Simulation summary

Calculations on the etch step (*O)SiF3 + HF(g) + H2O(g) → *OH + H2O(g) + SiF4(g) (HF breaking the last Si-O back bond, with H2O as the proton's relay; once the site has reacted with 2 HF) on α-cristobalite SiO2(101) with 4.9 single silanols per nm² (1.63 nm² cell) with transition-state theory on rev-vdW-DF2//r2SCAN+rVV10 (remark: r2SCAN+rVV10 missed its lab check on barriers; the products lie above the transition state; this method's largest rise lies between other states) yield a log10 of the first-order rate constant in s⁻¹ for barrier crossing from an intermediate at 25 °C of -0.9, a log10 of the first-order rate constant in s⁻¹ for barrier crossing from an intermediate at 250 °C of 4.9 and a log10 of the first-order rate constant in s⁻¹ for barrier crossing from an intermediate at 600 °C of 8.0.
Calculations on the reaction N-H* + SiH3(NiPr2) → N-SiH3* + HNiPr2 (first ligand exchange) on GaN(101̄0) passivated with one NH₂ group per top-layer Ga and one H atom per top-layer N (cell area 0.99 nm²) with transition-state theory on rev-vdW-DF2//r2SCAN+rVV10 (remark: r2SCAN+rVV10 missed its lab check on barriers; a higher saddle may lie on the way) yield a log10(k/s⁻¹) from the adsorbed state at 100 °C of -0.2, a log10(k/s⁻¹) from the adsorbed state at 200 °C of 2.3, a log10(k/s⁻¹) from the adsorbed state at 300 °C of 3.8 and a log10(k/s⁻¹) from the adsorbed state at 400 °C of 4.9.
With transition-state theory on HSE06-D3(BJ)//r2SCAN+rVV10, we obtain for the reaction SH* → S* + H* (decomposition of an adsorbed fragment; the group's H moves to a surface Ge atom that is bonded to its site, and its S atom bonds to a surface Ge atom that is two bonds from its site) at neighbouring atoms of two dimers in one row (Ge-SH and Ge-H) on otherwise adsorbate-free Ge(001)-(2×1) (2.56 nm² supercell) (remark: r2SCAN+rVV10 missed its lab check on barriers; a state with two lone dangling bonds may have a lower, spin-polarized form) a log10(k/s⁻¹) at 300 °C of 1.2, a log10(k/s⁻¹) at 400 °C of 2.8 and a log10(k/s⁻¹) at 500 °C of 4.0.
With transition-state theory on r2SCAN+rVV10, we obtain for the reaction PH2C(CH3)3(g) → PHC(CH3)3* + H* (dissociative adsorption; PHC(CH3)3 goes to the Ga atom and H to the P atom) at the two atoms of one dimer (bare Ga and bare P) on clean GaP(001)-2×4 mixed-dimer model (cell area 2.36 nm²) (remark: this method missed its lab check on barriers) a log10(k/s⁻¹) from the adsorbed state at 400 °C of 5.6, a log10(k/s⁻¹) from the adsorbed state at 550 °C of 6.9 and a log10(k/s⁻¹) from the adsorbed state at 700 °C of 7.9.
With transition-state theory on r2SCAN+rVV10, we obtain for the reaction Al(CH3)3(g) → Al(CH3)2* + CH3* (dissociative adsorption; Al(CH3)2 goes to the Ga atom and CH3 to the As atom) at two top atoms that face each other across a trough (bare Ga and bare As) on clean (110) face of GaAs (1.35 nm² supercell) (remark: this method missed its lab check on barriers) a log10(k/s⁻¹) from the adsorbed state at 400 °C of -3.6, a log10(k/s⁻¹) from the adsorbed state at 550 °C of -0.5 and a log10(k/s⁻¹) from the adsorbed state at 700 °C of 1.7.
With transition-state theory on rev-vdW-DF2//r2SCAN+rVV10, we obtain for the reaction O-H* + O-Zr(NEt2)3* → (O)2Zr(NEt2)2* + HNEt2 (later ligand exchange; following O-H* + Zr(NEt2)4 → O-Zr(NEt2)3* + HNEt2; the grafted Zr is bonded to two O of the surface) on hydroxylated monoclinic ZrO2(-111), with 4.5 bridging OH per nm² (1.33 nm² cell) (remark: r2SCAN+rVV10 missed its lab check on barriers; the products lie above the transition state) a log10 of the barrier-crossing rate constant (k in s⁻¹) at 100 °C of 1.1, a log10 of the barrier-crossing rate constant (k in s⁻¹) at 200 °C of 3.6, a log10 of the barrier-crossing rate constant (k in s⁻¹) at 300 °C of 5.2 and a log10 of the barrier-crossing rate constant (k in s⁻¹) at 400 °C of 6.3.
With transition-state theory on HSE06-D3(BJ)//r2SCAN+rVV10, we obtain for the reaction GeH4(g) → GeH3* + H* (dissociative adsorption; GeH3 goes to the In rest atom and H to the In adatom) at an adatom and the nearest rest atom (bare In and bare In) on clean InN(0001)-2×2 with In adatoms (1.30 nm² cell) (remark: r2SCAN+rVV10 missed its lab check on barriers; its electronic state is in doubt; the path was followed in a higher electronic state; the surface has already gained unpaired spins) a log10(k/s⁻¹) from the adsorbed state at 400 °C of 7.4, a log10(k/s⁻¹) from the adsorbed state at 550 °C of 8.2 and a log10(k/s⁻¹) from the adsorbed state at 700 °C of 8.8.
With transition-state theory on HSE06-D3(BJ)//r2SCAN+rVV10, we obtain for the reaction Al(CH3)2* → AlCH3* + CH3* (decomposition of an adsorbed fragment; the group's CH3 moves to a surface In atom that is bonded to its site, and its Al atom bonds to a surface As atom that is two bonds from its site) at two bonded surface atoms (In-CH3 and As-Al(CH3)2) on otherwise clean InAs(110) surface (1.57 nm² supercell) (remark: r2SCAN+rVV10 missed its lab check on barriers; the surface rearranged as it relaxed) a log10[k(400 °C)/s⁻¹], starting from the first state of the path of 6.1, a log10[k(550 °C)/s⁻¹], starting from the first state of the path of 7.3 and a log10[k(700 °C)/s⁻¹], starting from the first state of the path of 8.1.
Calculations on the ligand transfer F* + Zn(C2H5)2 → C2H5* + ZnF(C2H5), which hands C2H5 to a top Zr atom (originally bonded to 6 F) on β-ZrF4(-111) (1.80 nm² cell) with transition-state theory on HSE06-D3(BJ)//r2SCAN+rVV10 (remark: r2SCAN+rVV10 missed its lab check on barriers; a lower path may exist; the products lie above the transition state) yield a log10(k/s⁻¹) from the adsorbed state at 150 °C of 6.0, a log10(k/s⁻¹) from the adsorbed state at 250 °C of 7.0 and a log10(k/s⁻¹) from the adsorbed state at 350 °C of 7.6.
Calculations on the etch step *TiF + *O + HF(g) + HF(g) → *TiF-F + *O-H + HF(g), where F is shared with Ti (HF splitting its H-F bond over TiF and O, with a second HF as the proton's relay) on anatase-phase TiO₂(101) after fluorination, with 5.2 nm⁻² terminal F and 5.2 nm⁻² bridging F (at a site with one Ti that starts bonded to O at 1.86, O at 1.93, O at 1.93, O at 1.96, O at 2.00 and F at 1.98 Å, 1.16 nm² cell) with transition-state theory on r2SCAN+rVV10 (remark: not checked against measurements; the products lie above the transition state) yield a log10(k/s⁻¹) for barrier crossing from the adsorbed state at 25 °C of -2.8, a log10(k/s⁻¹) for barrier crossing from the adsorbed state at 250 °C of 2.7 and a log10(k/s⁻¹) for barrier crossing from the adsorbed state at 600 °C of 5.6.
Calculations on the reaction Ge2H6(g) → Ge2H5* + H* (dissociative adsorption) at neighbouring atoms of two dimers in one row (bare Ge and bare Ge) on clean Si(001)-2×1 (2.36 nm² cell) with transition-state theory on HSE06-D3(BJ)//r2SCAN+rVV10 (remark: r2SCAN+rVV10 missed its lab check on barriers) yield a log10(k/s⁻¹) from the adsorbed state at 800 °C of 9.1 and a log10(k/s⁻¹) from the adsorbed state at 1000 °C of 9.5.
With transition-state theory on ωB97M-V//r2SCAN+rVV10, we obtain for the reaction Zn(CH3)2(g) → ZnCH3* + CH3* (dissociative adsorption; ZnCH3 goes to the P atom and CH3 to the In atom) at two top atoms that face each other across a trough (bare In and bare P) on clean (110) face of InP (1.47 nm² supercell) (remark: r2SCAN+rVV10 missed its lab check on barriers) a log10(k/s⁻¹) from the adsorbed state at 400 °C of 10.8, a log10(k/s⁻¹) from the adsorbed state at 550 °C of 11.3 and a log10(k/s⁻¹) from the adsorbed state at 700 °C of 11.6.
Calculations on the etch step (*N)2(*NH)SiF + HF(g) + NH3(g) → (*N)(*NH)SiF2 + *NH + NH3(g) (HF breaking the Si-N back bond (to *N), with NH3 as the proton's relay) on β-Si₃N₄(0001) at surface densities of 6.0 F nm⁻² and 6.0 NH nm⁻² (cell area 1.50 nm²) with transition-state theory on HSE06-D3(BJ)//r2SCAN+rVV10 with a CCSD(T) cluster correction (remark: r2SCAN+rVV10 missed its lab check on barriers) yield a log10(k/s⁻¹) for barrier crossing from the adsorbed state at 25 °C of -9.8, a log10(k/s⁻¹) for barrier crossing from the adsorbed state at 250 °C of -0.5 and a log10(k/s⁻¹) for barrier crossing from the adsorbed state at 600 °C of 4.4.
Calculations on the reaction O-H* + O-SiH(NMe2)2* → (O)2SiH(NMe2)* + HNMe2 (later ligand exchange; following O-H* + SiH(NMe2)3 → O-SiH(NMe2)2* + HNMe2; the grafted Si is bonded to one O of the surface) on hydroxylated monoclinic HfO₂(1̄11) surface bearing 2.3 terminal OH and 2.3 bridging OH per nm² (cell area 1.31 nm²) with transition-state theory on rev-vdW-DF2//r2SCAN+rVV10 (remark: r2SCAN+rVV10 missed its lab check on barriers; a higher saddle may lie on the way; other bonds change too) yield a log10 of the barrier-crossing rate constant (k in s⁻¹) at 100 °C of 2.5, a log10 of the barrier-crossing rate constant (k in s⁻¹) at 200 °C of 4.8, a log10 of the barrier-crossing rate constant (k in s⁻¹) at 300 °C of 6.4 and a log10 of the barrier-crossing rate constant (k in s⁻¹) at 400 °C of 7.5.
Calculations on the reaction H* + H* → H2(g) (recombinative desorption) at two top atoms that face each other across a trough (Al-H and Sb-H) on otherwise clean AlSb(110) surface (1.61 nm² supercell) with transition-state theory on ωB97M-V//r2SCAN+rVV10 (remark: r2SCAN+rVV10 missed its lab check on barriers) yield a log10(k/s⁻¹) at 400 °C of 5.9, a log10(k/s⁻¹) at 550 °C of 7.2 and a log10(k/s⁻¹) at 700 °C of 8.1.
Calculations on the reaction SiH2CH3* → SiH2* + CH3* (decomposition of an adsorbed fragment; the group's CH3 moves to a surface Si atom that is two bonds from its site, and its Si atom bonds to a surface Si atom that is bonded to its site) at two neighbouring rebonded atoms at a step's foot (Si-SiH2CH3 and Si-H) on otherwise clean Si(001)-2×1 with rebonded SB steps (4.73 nm² cell) with transition-state theory on rev-vdW-DF2//r2SCAN+rVV10 (remark: r2SCAN+rVV10 missed its lab check on barriers; a bare dimer is flat rather than buckled in some state; its electronic state is in doubt; the steps were kept buckled, though a level form with spins is lower in some methods) yield a log10(k/s⁻¹) at 400 °C of 4.1, a log10(k/s⁻¹) at 600 °C of 5.8, a log10(k/s⁻¹) at 800 °C of 6.9 and a log10(k/s⁻¹) at 1000 °C of 7.7.